Simulation summary

low-density a-InGaZnO4 model with ρ = 4.75 g·cm⁻³, O atom (bonded to 1 In, 1 Ga and 1 Zn; 3.12 Å from the defect) at an O vacancy holding one H (charge -1; as H on metal; the missing O was bonded to 1 In and 3 Zn; nearest metals Zn at 1.7 Å, In at 2.0 Å, Zn at 2.3 Å, Zn at 3.1 Å and Zn at 3.2 Å)
functional: r²SCAN
remark: not checked against measurements; a learned potential made the glass; it may ionize in a larger cell; metals trap two of the electrons, and in HSE06 such forms are almost never as stable as charge +1; without the cell's charged background, about 0.2 eV higher per unit of positive charge; with the core hole its sign may differ
initial-state O 1s binding-energy shift (relative to its element's mean in the defect-free film): 0.18 eV
initial-state O 1s binding-energy shift (relative to the same atom without the defect): 0.07 eV